DFT results

Within r²SCAN, VNiB (space group Cmcm) is found to have a K$_{0}$ of 262 GPa.
La$_{12}$Ni$_{6}$Pb (space group Im$\bar{3}$) was studied in r²SCAN+rVV10, where its theoretical E$_{gap}$ equals 0.00 eV.
Within r²SCAN, the (101) face of Pt$_{3}$Ge (space group I4/mcm) is found to have a r2SCAN E$_{ads}$(H$_{2}$O, molecular) of -0.42 eV.
Within r²SCAN, the (111) face of Ta$_{2}$Ge (space group I4/mcm) is found to have a workfunction of 4.08 eV.